| Formula | Space group | Method | Remark | Formation energy referenced to the R32 phases of ScInO3 and ScGaO3 [meV per atom] |
|---|---|---|---|---|
| GaInSc2O6 | R3 | MS2 | doubtful: it includes the strain energy of another functional's geometry | -2.019 |